Task: estimate the r2SCAN+SOC result for Cu substituting for Pd in rhombohedral Sc4RhPd2Ga (R-3m, No. 166) (1 in 8).
Answer: electronic density of states near the Fermi level (within about 0.4 eV) 0.555 states/eV per atom

Q: What does GGA-PBEsol give for LaPtAlSi2 (I4mm)?
A: The electronic density of states near the Fermi level (within about 0.4 eV) is 0.342 states/eV per atom.

Q: What does HISS give for Eu substituting for Sr in SrCuAl2 (R-3m) (1 in 8)?
A: The electronic density of states near the Fermi level (within about 0.4 eV) is 0.371 states/eV per atom, the spin polarization near the Fermi level is -13.01 %, the total spin moment per cell is 10.95 μB and the largest on-site spin moment is 7.148 μB.

Task: estimate the HSE06 result for the (100) surface of orthorhombic LaCoAl (Pbcm, No. 57) (16.7 Å film) (remark: doubtful: it includes the strain energy of another functional's geometry).
Answer: surface energy per unit area 0.66 J m⁻²

Task: estimate the LDA result for Al substituting for As in rhombohedral Y8ZnAs3Te4 (R-3m, No. 166) (1 in 6).
Answer: electronic density of states near the Fermi level (within about 0.4 eV) 0.477 states/eV per atom

Task: estimate the HSE06 result for trigonal Hf3Co2NiSi3 (P3m1, No. 156).
Answer: electronic density of states near the Fermi level (within about 0.4 eV) 0.234 states/eV per atom

Task: estimate the GGA-PBEsol result for the (11-20) surface of trigonal RaSb2O6 (P-31m, No. 162) (8.0 Å film).
Answer: theoretical direct gap Eg,dir 2.115 eV

Q: What does LDA give for cubic WMo2Cr (F-43m, No. 216) (remark: doubtful: it includes the strain energy of another functional's geometry)?
A: The formation energy is 0.08 eV atom⁻¹.